DFT results

Crystal & Case & Method & Result \\
\hline
transition state of the gas-phase ligand exchange Hf(N(CH3)2)4 + Si2H6 → HfH(N(CH3)2)3 + CH3N(CH3)SiH2SiH3 & via the spin-singlet route & ωB97X-D3(BJ) & Hf-N distance (breaking bond) 2.24 Å; Mayer bond order (MBO) of the Hf–N bond being broken 0.49; Si-H distance (breaking bond) 1.58 Å; Mayer bond order (MBO) of the Si–H bond being broken 0.63; forming Hf–H bond length 2.19 Å; MBO of the forming Hf–H bond 0.27 \\
the reactant complex of the gas-phase ligand exchange Hf(N(CH3)2)4 + Zn(C2H5)2 → Hf(N(CH3)2)3(C2H5) + Zn(N(CH3)2)(C2H5) & singlet & ωB97X-D3(BJ) & d(Hf–N) for the bond broken by the reaction 2.09 Å; Mayer bond order of the reaction's scissile Hf–N bond 0.87; d(Zn–C) for the bond broken by the reaction 2.02 Å; Mayer bond order of the reaction's scissile Zn–C bond 0.92; Hf–C distance (bond formed in the reaction) 3.12 Å; MBO(Hf–C) for the bond formed during the reaction 0.15 \\
transition state of the gas-phase reaction Hf(N(CH3)2)3Cp + Si(NH2)4 → Hf(N(CH3)2)2(NH2)Cp + Si(NH2)3(N(CH3)2) & singlet path, step 1 of 2; second reactant: a molecular model of an amino group; surface modeled: silicon nitride & ωB97X-D3(BJ) & d(Hf–N) for the bond broken by the reaction 2.15 Å; Mayer bond order of the reaction's scissile Hf–N bond 0.85; d(Si–N) for the bond broken by the reaction 1.76 Å; Mayer bond order of the reaction's scissile Si–N bond 1.02; Hf–N distance (bond formed in the reaction) 2.47 Å; MBO(Hf–N) for the bond formed during the reaction 0.40 \\